DFT results

According to LDA, a Ge(C) center in trigonal Si11C [P3m1, #156] (1 of 4 replaced) (remark: doubtful: it includes the strain energy of another functional's geometry) has a substitutional energy of -2.91 eV.
At the PET-OMat-S (machine-learned potential) level, Si substituting for C (site 2 of 2) in LiC2O2 [C2/m] (1 in 20) shows a substitutional energy of -0.09 eV.